Crystal & Symmetry & Case & Theory & Remark & Result \\
\hline
GaVSe4 & Pnc2 & - & PBEsol+DMFT & - & largest paramagnetic-state d-shell local moment at long times 0.596 μ_B; maximum equal-time d-shell moment 1.963 μ_B; QP mass enhancement 1.377 \\
Hf2CrMn & Fm-3m & -3% uniaxial strain along [111], other dimensions held & PBEsol+DMFT & - & largest paramagnetic-state d-shell local moment at long times 1.687 μ_B; maximum equal-time d-shell moment 2.476 μ_B; QP mass enhancement 2.436 \\
MnFe6Co & Pmm2 & - & PBEsol+DMFT & - & largest paramagnetic-state d-shell local moment at long times 3.086 μ_B; maximum equal-time d-shell moment 3.374 μ_B \\
Pt2NiAgCo8 & P2/m & -1% uniaxial strain along [010] & PBEsol+DMFT & - & largest paramagnetic-state d-shell local moment at long times 1.189 μ_B; maximum equal-time d-shell moment 1.740 μ_B; QP mass enhancement 2.813 \\
Fe2ZnSi & P4/mmm & - & PBEsol+DMFT & - & largest paramagnetic-state d-shell local moment at long times 0.525 μ_B; maximum equal-time d-shell moment 1.705 μ_B; QP mass enhancement 1.666 \\
Sn2VMo2Te10 & P-3m1 & - & PBEsol+DMFT & - & largest paramagnetic-state d-shell local moment at long times 1.925 μ_B; maximum equal-time d-shell moment 2.501 μ_B; QP mass enhancement 1.908 \\
Li3CrO3H3 & R3 & - & PBEsol+DMFT & - & largest paramagnetic-state d-shell local moment at long times 0.011 μ_B; maximum equal-time d-shell moment 1.692 μ_B \\
MnNi5Al4 & P4/mmm & - & PBEsol+DMFT & - & largest paramagnetic-state d-shell local moment at long times 3.531 μ_B; maximum equal-time d-shell moment 3.684 μ_B \\
dicobalt carbide & Pnnm & - & PBEsol+DMFT & - & largest paramagnetic-state d-shell local moment at long times 0.216 μ_B; maximum equal-time d-shell moment 1.452 μ_B; QP mass enhancement 1.505 \\
Zr2MoSi2 & P4/mbm & - & PBEsol+DMFT & - & largest paramagnetic-state d-shell local moment at long times 0.098 μ_B; maximum equal-time d-shell moment 1.746 μ_B; QP mass enhancement 1.062 \\
TiZr2C2 & Immm & +1% biaxial strain in the (001) plane & PBEsol+DMFT & - & largest paramagnetic-state d-shell local moment at long times 0.115 μ_B; maximum equal-time d-shell moment 1.534 μ_B; QP mass enhancement 1.076 \\
Y2FeC2 & C2/m & -3% biaxial strain in the (001) plane & PBEsol+DMFT & - & largest paramagnetic-state d-shell local moment at long times 0.514 μ_B; maximum equal-time d-shell moment 1.797 μ_B; QP mass enhancement 1.594 \\
Mn2Li5Ga & Pbam & on the lattice of Mn2Ag5Ga & PBEsol+DMFT & - & largest paramagnetic-state d-shell local moment at long times 3.653 μ_B; maximum equal-time d-shell moment 3.740 μ_B \\
Au2Ni2TeO6 & C2/m & - & PBEsol+DMFT & not the ground state & largest paramagnetic-state d-shell local moment at long times 1.866 μ_B; maximum equal-time d-shell moment 1.907 μ_B \\
Fe2Ir5Si & Pbam & - & PBEsol+DMFT & not the ground state & largest paramagnetic-state d-shell local moment at long times 2.417 μ_B; maximum equal-time d-shell moment 2.718 μ_B \\
β-silver molybdate & - & - & PBEsol+DMFT & - & largest paramagnetic-state d-shell local moment at long times 0.045 μ_B; maximum equal-time d-shell moment 1.567 μ_B \\
TaMoCo5Ni & P4/mmm & - & PBEsol+DMFT & - & largest paramagnetic-state d-shell local moment at long times 0.230 μ_B; maximum equal-time d-shell moment 1.761 μ_B; QP mass enhancement 1.497 \\
TiNi3Ge2 & P63/mmc & - & PBEsol+DMFT & - & largest paramagnetic-state d-shell local moment at long times 0.164 μ_B; maximum equal-time d-shell moment 1.638 μ_B; QP mass enhancement 1.273 \\
Ru3Co4Ga & P4/mmm & on the lattice of Fe3Co4Ga & PBEsol+DMFT & - & largest paramagnetic-state d-shell local moment at long times 0.709 μ_B; maximum equal-time d-shell moment 1.565 μ_B; QP mass enhancement 1.979 \\
MnPdP & P4/nmm & on the lattice of MnNiP & PBEsol+DMFT & - & largest paramagnetic-state d-shell local moment at long times 1.879 μ_B; maximum equal-time d-shell moment 2.500 μ_B \\
Hf4Cr2IrRh & P4/mmm & - & PBEsol+DMFT & - & largest paramagnetic-state d-shell local moment at long times 0.757 μ_B; maximum equal-time d-shell moment 2.085 μ_B; QP mass enhancement 1.505 \\
Sc4RhCo2Hg & R-3m & +1.2% biaxial strain in the (0001) plane & PBEsol+DMFT & - & largest paramagnetic-state d-shell local moment at long times 0.417 μ_B; maximum equal-time d-shell moment 1.480 μ_B; QP mass enhancement 1.475 \\
VReFe4 & F-43m & +1% biaxial strain in the (001) plane & PBEsol+DMFT & - & largest paramagnetic-state d-shell local moment at long times 0.659 μ_B; maximum equal-time d-shell moment 1.904 μ_B; QP mass enhancement 1.759 \\
NbTa3Co7Cu & P3m1 & +4.5% shear strain between [1-100] and [0001] & PBEsol+DMFT & - & largest paramagnetic-state d-shell local moment at long times 0.351 μ_B; maximum equal-time d-shell moment 1.754 μ_B; QP mass enhancement 1.373 \\
Fe2Ni9Ge & P4/mmm & - & PBEsol+DMFT & - & largest paramagnetic-state d-shell local moment at long times 2.572 μ_B; maximum equal-time d-shell moment 2.783 μ_B \\
C4H12CuN2O4 & P21/c & at 2 GPa & PBEsol+DMFT & - & largest paramagnetic-state d-shell local moment at long times 0.800 μ_B; maximum equal-time d-shell moment 0.908 μ_B \\
SrBiFeNbO6 & R3 & -2.25% biaxial strain in the (0001) plane & PBEsol+DMFT & - & largest paramagnetic-state d-shell local moment at long times 3.808 μ_B; maximum equal-time d-shell moment 3.837 μ_B \\
MoPb2S4Se2 & P-3m1 & - & PBEsol+DMFT & - & largest paramagnetic-state d-shell local moment at long times 0.454 μ_B; maximum equal-time d-shell moment 1.907 μ_B; QP mass enhancement 1.156 \\
MnB4 & Pnnm & +2.25% uniaxial strain along [100], other dimensions held & PBEsol+DMFT & - & largest paramagnetic-state d-shell local moment at long times 0.428 μ_B; maximum equal-time d-shell moment 1.800 μ_B; QP mass enhancement 1.748 \\
AgAlTiSe4 & I-4 & on the lattice of AgAlSnSe4 & PBEsol+DMFT & - & largest paramagnetic-state d-shell local moment at long times 0.032 μ_B; maximum equal-time d-shell moment 1.483 μ_B \\
MnAuLi & I4mm & on the lattice of MnAuAg & PBEsol+DMFT & - & largest paramagnetic-state d-shell local moment at long times 3.853 μ_B; maximum equal-time d-shell moment 3.919 μ_B \\
Fe10CoPd & C2/m & - & PBEsol+DMFT & - & largest paramagnetic-state d-shell local moment at long times 2.350 μ_B; maximum equal-time d-shell moment 2.644 μ_B \\